| crystal | case | method | remark | quadrupole coupling C_Q of ²H [MHz] | field-gradient asymmetry η |
|---|---|---|---|---|---|
| low-density non-crystalline InGaZnO4 (mass density 4.75 g/cm³) | H atom (of a hydroxyl; nearest O at 1.014 and 1.55 Å; its O has Ga at 1.85 Å (which has 4 O), Zn at 1.93 Å (4 O)) at interstitial H (charge -1; as a hydroxyl; nearest metals Ga at 2.3 Å, Zn at 2.5 Å, Ga at 2.7 Å, Ga at 2.8 Å and Zn at 3.0 Å) | DFT-r2SCAN | such values missed their lab check, which had only other elements; a learned potential made the glass; it may ionize in a larger cell; metals trap two of the electrons, and in HSE06 such forms are almost never as stable as charge +1; includes a lasting rearrangement of the glass | 0.161 | 0.19 |